{"compound": "orthorhombic hafnium silicon selenide", "space_group": "Pmmn, No. 59", "system": "neutral antisite Se on the Hf sublattice, under -1% of biaxial strain in the (100) plane, 24-atom cell, from the pure elements", "method": "PET-OMat-S (machine-learned potential)", "ΔEf [eV]": 4.14}
{"compound": "trigonal Ag₅SnPbO₆", "space_group": "P312, No. 149", "system": "neutral O vacancy, 26-atom cell, from the pure elements", "method": "DFT (LDA)", "remark": "doubtful: it includes the strain energy of another functional's geometry", "ΔEf [eV]": 2.47}
{"compound": "tungsten disulfide", "system": "neutral W vacancy in a sheet, 36-atom cell, W-rich", "method": "DFT (LDA)", "ΔEf [eV]": 7.26}
{"compound": "orthorhombic Ti₂CN", "space_group": "Amm2, No. 38", "system": "neutral N vacancy (site 3 of 3), 24-atom cell, from the pure elements", "method": "DFT (LDA)", "remark": "doubtful: it includes the strain energy of another functional's geometry", "ΔEf [eV]": 3.66}
{"compound": "trigonal GeSi₃C₃Sn", "space_group": "P3m1, No. 156", "system": "neutral antisite Ge on the Si sublattice (site 3 of 3), 32-atom cell, from the pure elements", "method": "DFT (LDA)", "ΔEf [eV]": 0.91}
{"compound": "orthorhombic manganese sulfide", "space_group": "Cmc2₁, No. 36", "system": "neutral S vacancy, 32-atom cell, S-rich", "method": "DFT-r2SCAN", "remark": "doubtful: it includes the strain energy of another functional's geometry", "ΔEf [eV]": 3.94}
{"compound": "rhombohedral ordered MgZr₀.₅Ti₀.₅S₃", "space_group": "R3, No. 146", "system": "neutral Mg vacancy (site 2 of 2), 40-atom cell, from the pure elements", "method": "PET-MAD-S 1.6+D3(BJ) (machine-learned potential)", "ΔEf [eV]": 5.13}
{"compound": "InAlPSb", "space_group": "R3m", "system": "neutral Al vacancy, 28-atom cell, from the pure elements", "method": "DFT-PBE", "remark": "doubtful", "ΔEf [eV]": 2.74}
{"compound": "tetragonal ordered Hf₀.₂₅Zr₀.₂₅Ti₀.₅N", "space_group": "I4̄m2, No. 119", "system": "neutral Ti vacancy (site 1 of 2), 32-atom cell, from the pure elements", "method": "DFT-PBEsol", "remark": "doubtful: it includes the strain energy of another functional's geometry", "ΔEf [eV]": 3.18}
{"compound": "Ge3Si3N8", "space_group": "Pm", "system": "neutral Ge vacancy (site 3 of 3), 28-atom cell, from the pure elements", "method": "DFT-PBEsol", "ΔEf [eV]": 9.47}
{"compound": "HfZrC2", "space_group": "P4/nmm", "system": "neutral C vacancy (next to 5 Hf and 1 Zr), 32-atom cell, from the pure elements", "method": "DFT-PBEsol", "ΔEf [eV]": 1.41}
{"compound": "Ta3WN4", "space_group": "P-6m2", "system": "neutral Ta-on-W antisite, 32-atom cell, from the pure elements", "method": "PET-MAD-S 1.6 (machine-learned potential)", "ΔEf [eV]": -2.66}